compound & symmetry & system & theory & remark & ΔE$_f$ [eV] \\
\hline
HfPt3S3Se5 & Cm & neutral S vacancy (site 3 of 3), 24-atom cell, from the pure elements & HSE06+D3(BJ) & doubtful: it includes the strain energy of another functional's geometry & 2.4 \\